First-principles data

Task: estimate the DFT (r2SCAN) result for half-Heusler ScPdBi (F-43m).
Answer: calculated least direct gap 0.54 eV and calculated band gap with spin-orbit coupling 0.17 eV

Task: estimate the hybrid DFT (HSE06) result for Cs2KNbBr6 (C2/m).
Answer: calculated least direct gap 1.75 eV

Task: estimate the hybrid DFT (HSE06) result for Fr2MnCl5 (I4mm).
Answer: calculated least direct gap 2.32 eV and calculated band gap with spin-orbit coupling 2.02 eV

Q: What does hybrid DFT (HSE06) give for LiBBr4 (P-42c)?
A: The calculated least direct gap is 6.10 eV and the calculated band gap with spin-orbit coupling is 5.83 eV.